- Ru(0001), with a full layer of H in fcc hollows versus methylated amorphous SiO2 (a model of SiOCH), with 2.8 Si-CH3 and 1.4 OH per nm², initial uptake of bis(ethylcyclopentadienyl)ruthenium after the inhibitor (dimethylamino)trimethylsilane (100 Pa; a full layer wherever it stays), P_prec = 10 Pa: transition-state theory on optB88-vdW//r²SCAN+rVV10 (no better than guessing on published processes) (remark: r2SCAN+rVV10 missed its lab check on sticking probabilities; first steps on ideal surfaces, not a film's selectivity; one patch of a glass that a learned potential made; the slab may have a lower form; this approach missed its lab check on selectivity; uptake on H-covered Ru may be too high) log10 of the uptake rate on H-covered Ru over that on SiOCH (150 °C) 11.0, log10 of the uptake rate on H-covered Ru over that on SiOCH (250 °C) 7.8, log10 of the uptake rate on H-covered Ru over that on SiOCH (350 °C) 5.8